Simulation summary

At the DFT (PBEsol) level, Re_4 cluster on the clean Ta-terminated θ-TaN(0001) surface (lowest-energy 3D or upright configuration) shows a r_min(Re-Re) within the cluster of 2.37 Å, a nearest-neighbour distance to surface Ta of 2.57 Å, a net Bader charge of the cluster of -1.61 e, a cluster net spin magnetic moment from Hirshfeld analysis of 0.0 μB and an E_adh, frozen free-cluster reference (positive = bound) of 16.78 eV.